Calculated properties

[r²SCAN] monoclinic BaNb(PO₄)₂ in No. 12: C11 = 79.1 GPa, C12 = 49.9 GPa, C13 = 27.7 GPa, C22 = 162 GPa, C23 = 76.4 GPa, C33 = 107 GPa
[r2SCAN+rVV10] monoclinic Cu₂ZnSnTe₂Se₂ in No. 5: C46 = 0.3 GPa
[r2SCAN+rVV10] monoclinic Sn(SO₄)₂·2H₂O in No. 14: C46 = -12.5 GPa
[r²SCAN] monoclinic ScZr₅P₆ in No. 12: C46 = 40.5 GPa
[r²SCAN] orthorhombic RbGeB₃O₇ in No. 33: C44 = 32.9 GPa, C55 = 10.5 GPa, C66 = 28.4 GPa
[r²SCAN] cubic BaTiO₃: C11 = 315 GPa, C12 = 114 GPa, C44 = 133 GPa [measured: C11 214 GPa (cubic), C12 140 GPa (cubic), C44 108 GPa (cubic, single crystal, paraelectric phase)]
[r2SCAN+rVV10] La6AlSb2 in P-62m: C11 = 81.3 GPa, C12 = 37.8 GPa, C13 = 30.4 GPa, C33 = 69.9 GPa, C44 = 29.1 GPa
[r²SCAN] orthorhombic SiS₂ in No. 24: C11 = 95.0 GPa, C12 = 3.2 GPa, C13 = 56.7 GPa, C22 = 42.7 GPa, C23 = 20.8 GPa, C33 = 67.8 GPa
[r²SCAN] AgPdP2O7 in C2: C44 = 67.8 GPa, C55 = 55.5 GPa, C66 = 30.9 GPa, C15 = -1.4 GPa, C25 = 37.8 GPa, C35 = 26.1 GPa
[r²SCAN] triclinic CuMg₂IrO₆ in No. 1: C24 = 37.1 GPa, C25 = -9.5 GPa, C26 = 0.2 GPa, C34 = 24.1 GPa, C35 = -7.5 GPa, C36 = -0.6 GPa
[r²SCAN] Ti6RhPd5 in Immm: C44 = 79.8 GPa, C55 = 106 GPa, C66 = 79.3 GPa
[r²SCAN] Y2ScPt2In3 in Amm2: C44 = 34.5 GPa, C55 = 51.2 GPa, C66 = 53.9 GPa
[r²SCAN] monoclinic Sc₄SiAsTe₂ in No. 10: C11 = 141 GPa, C12 = 39.3 GPa, C13 = 48.4 GPa, C22 = 140 GPa, C23 = 49.0 GPa, C33 = 128 GPa
[r2SCAN+U] ZnV2O4 in Cm: C11 = 272 GPa, C12 = 144 GPa, C13 = 144 GPa, C22 = 288 GPa, C23 = 137 GPa, C33 = 312 GPa
[r²SCAN] monoclinic Sc₂Co₂Si₂C in No. 12: C11 = 287 GPa, C12 = 94.1 GPa, C13 = 77.7 GPa, C22 = 266 GPa, C23 = 126 GPa, C33 = 263 GPa
[r²SCAN] rhombohedral ScGa(BO₃)₂ in No. 148: C15 = -19.9 GPa